We ran r2SCAN+U on monoclinic Ca7 Ni12 O32 Ti1 (Cm) and found that its heat of formation is -1.63 eV atom⁻¹.
We ran r2SCAN on CsGaP (Immm) and found that its heat of formation is -0.49 eV atom⁻¹.
We ran r2SCAN on tetragonal O1 Sc3 Zr1 (P4/mmm) and found that its heat of formation is -1.18 eV atom⁻¹.
When tetragonal S4 Sn1 Zn2 (I-42m) is calculated with r2SCAN, the heat of formation is -0.73 eV atom⁻¹.
We ran r2SCAN on cubic Ni7 Pd1 (Fm-3m) and found that its heat of formation is 0.04 eV atom⁻¹.
We ran r2SCAN+rVV10 on NaCaAs (P4/nmm) and found that its heat of formation is -0.91 eV atom⁻¹.
When cubic Cd1 Os1 Sc2 (Fm-3m) is calculated with r2SCAN, the heat of formation is -0.38 eV atom⁻¹.
When AgCu7P8N16 (I-4) is calculated with B3LYP, the heat of formation is -0.10 eV atom⁻¹.
We ran r2SCAN+U on rhombohedral Fe1 Mg1 O12 P3 Ti1 (R3c) and found that its heat of formation is -2.65 eV atom⁻¹.
When triclinic Mo2 N7 Sr5 (P-1) is calculated with r2SCAN, the heat of formation is -1.11 eV atom⁻¹.
We ran r2SCAN+U on triclinic Co1 Cu8 O16 Sr7 (P1) and found that its heat of formation is -1.81 eV atom⁻¹.
When trigonal La2 O1 Sc2 (P-3m1) is calculated with r2SCAN, the heat of formation is -1.13 eV atom⁻¹.
When hexagonal Fe1 Sb3 Zr5 (P63/mcm) (no spin) is calculated with r2SCAN, the heat of formation is -0.63 eV atom⁻¹.
We ran r2SCAN on rhombohedral B2 S6 Sr3 (R-3c) and found that its heat of formation is -1.60 eV atom⁻¹.
We ran r2SCANh on orthorhombic Cu1 Ge1 N1 O1 (Pmc21) and found that its heat of formation is -0.66 eV atom⁻¹.
When Mo3Al2C (P4132) is calculated with PBEsol, the heat of formation is -0.21 eV atom⁻¹.